Simulation summary

crystal	case	theory	remark	vertical trap level E$_{T}$ − E$_{V}$(a-Si$_{3}$N$_{4}$) for charge +2 → +1 [eV]	E$_{relax}$ after vertical transition (+2 → +1) [eV]	ΔQ between the relaxed geometries of charge states +2 and +1 [amu^½ Å]
O vacancy near the interface of SiO2 on Si3N4 (model 2)	3.2 Å into the amorphous SiO2 from interface 1, at a site bonded to 2 Si	DFT-HSE06	one site in one model; a metastable level; this method missed its lab check; includes rebonding	3.10	2.26	8.4